Calculated properties

compound & symmetry & case & method & work function [eV] \\
\hline
FeMoTi₂(331) surface & Fm-3m & - & r2SCAN meta-GGA & 4.16 \\
BiPd2RhTe2 & Pnma & (010) surface & GGA-PBEsol & 4.48 \\
Mg2Mo2C & P-3m1 & (0001) surface & r2SCAN meta-GGA & 3.85 \\
Al₂TiGe(114) surface & I4/mmm & - & r2SCAN meta-GGA & 4.11 \\
B2 CoHf(221) surface & - & - & r2SCAN meta-GGA & 3.55 \\
Ni3PdSi4 & P21/m & (001) surface, no spin & r2SCAN meta-GGA & 4.69 \\
IrGd₅Te₄(100) surface & I4/m & - & r2SCAN+rVV10 & 3.22 \\
AlIn₂PtPd₄(010) surface & Pbam & - & r2SCAN+rVV10 & 4.44 \\